crystal & symmetry & theory & remark & result \\
\hline
FrCu$_2$IBr$_2$ & #11 & r2SCAN+rVV10 & - & shortest Cu–Br distance 2.44 Å; shortest Cu–I distance 2.62 Å; shortest Fr–Br distance 3.69 Å \\
Tl2UI4F2 & C2/m & r2SCAN+U & - & volume per atom 36 Å³/atom \\
Ag$_{4}$Au$_{4}$Sb & I4/mmm & r²SCAN & - & shear modulus of elasticity 20.0 GPa; tensile modulus 56.6 GPa; negative ratio of transverse to axial strain 0.42; density ρ 13.6 g/cm³; bulk modulus under hydrostatic loading 113 GPa; A^U 1.7 \\
CrO$_{8}$V$_{3}$ & Cm & r2SCAN+U & - & hole effective mass along b 2.3 m0; effective hole mass 11° away from the [101] direction 14 m0 \\
BS$_{2}$SeTl$_{3}$ & P2$_{1}$/m & r2SCAN+rVV10 & - & mean Bader atomic volume of thallium 29.1 Å3; mean Bader atomic volume of boron 5.1 Å3; mean Bader atomic volume of selenium 30.3 Å3; mean Bader atomic volume of sulfur 27.7 Å3 \\
TiZr$_{2}$ & Cmcm & r²SCAN & - & shortest Zr–Ti distance 2.99 Å; minimum Zr–Zr interatomic distance 3.11 Å \\
InSn$_{2}$Te$_{3}$ & P$\bar{3}$m1 & r2SCAN+rVV10 & - & E$_{form}$ -0.3 eV atom⁻¹ \\
AuSe$_{4}$Sn & C2/m & r2SCAN+rVV10 & - & Se 4p-band center vs. E$_{F}$ (occupied states) -3.32 eV \\
Cu$_{5}$O$_{18}$Te$_{3}$Zn$_{4}$ & C2/c & r²SCAN & - & first-order pressure coefficient of the electronic gap -8.4 meV/GPa; computed V(dE_g/dV) 1.11 eV; computed hydrostatic deformation potential of the lowest direct gap (dE/d ln V) 1.08 eV; volume scaling exponent of the magnetic moment 0.04; bulk modulus under hydrostatic loading 132 GPa \\
F$_{5}$P & P6$_{3}$/mmc & r2SCAN+rVV10 & - & bulk modulus B$_{0}$ 15 GPa \\
Al$_{2}$YZn$_{9}$ & I4$_{1}$/amd & r²SCAN & - & mean Bader atomic volume of yttrium 17.1 Å3; mean Bader atomic volume of zinc 16.6 Å3; mean Bader atomic volume of aluminum 11.2 Å3 \\
Cs2CeHo2S6 & C2/m & r2SCAN+rVV10 & 4f levels left out & E_above_hull 16 meV atom⁻¹; density ρ 4.53 g/cm³ \\
EuFeOSe & P4/nmm & r²SCAN & - & ⟨q$_{Bader}$⟩(Eu) 1.83 e; ⟨q$_{Bader}$⟩(Fe) 0.64 e; ⟨q$_{Bader}$⟩(O) -1.33 e; ⟨q$_{Bader}$⟩(Se) -1.14 e \\
GdIrIn & P-62m & r²SCAN & - & E$_{form}$ -0.8 eV atom⁻¹ \\
F$_{3}$Fe$_{2}$O & Cmcm & r2SCAN+U & - & J$_{s}$ 0.17 T \\
Cs2Zn(N3)4 & Pca21 & r2SCAN+SOC & - & spin splitting ΔE$_{VB}$ 2 meV; spin-orbit-induced spin splitting in the conduction band 0.00 meV \\
NH$_{4}$NaSO$_{4}$·2H$_{2}$O & P2$_{1}$2$_{1}$2$_{1}$ & r2SCAN+rVV10 & - & energy separation between the two highest valence bands 0.00 eV \\
C$_{15}$H$_{17}$N$_{3}$O$_{4}$S & P2$_{1}$ & r2SCAN+rVV10 & - & energy separation between the two highest valence bands 0.00 eV \\
Ca$_{2}$HfP$_{4}$Ta & P2/m & r²SCAN & - & bulk modulus B$_{0}$ 96 GPa \\
F$_{6}$RhSr & R$\bar{3}$ & HSE06 & - & computed minimum vertical gap between the valence and conduction bands 2.37 eV \\
Cu$_{2}$MgSr & Pmmn & r²SCAN & - & imaginary part of the interband dielectric function at 3 eV 4.1; imaginary part of the interband dielectric function at 5 eV 2.5 \\
LaCrO4(OH) & P21/c & r2SCAN shifted to the HSE06 gap & - & direct absorption onset at α = 1 μm⁻¹ 4.17 eV; computed absorption onset relative to the band gap 0.24 eV; direct absorption onset at α = 10 μm⁻¹ 4.34 eV; direct optical absorption coefficient α at λ = 589 nm 0.00 per μm; ideal PCE at 0.5 μm absorber thickness (direct transitions only) 0.0 % \\
TaCoCuAl & F-43m & r²SCAN & - & ⟨q$_{Bader}$⟩(Ta) 1.02 e; ⟨q$_{Bader}$⟩(Co) -1.60 e; ⟨q$_{Bader}$⟩(Cu) -0.96 e; ⟨q$_{Bader}$⟩(Al) 1.54 e \\
Al$_{3}$CuV$_{12}$ & Pmmm & r²SCAN & - & V 3d partial density of states at the Fermi level per eV per V atom 1.29; Cu 3d partial density of states at the Fermi level per eV per Cu atom 0.22; Al 3p partial density of states at the Fermi level per eV per Al atom 0.25 \\